Compound & Symmetry & Case & Functional & Remark & Net magnetic moment [μB/atom] \\
\hline
VMn5Ga4 & P4/mmm & (110) surface, 6.0 Å film & DFT (PBEsol) & doubtful & 1.21 \\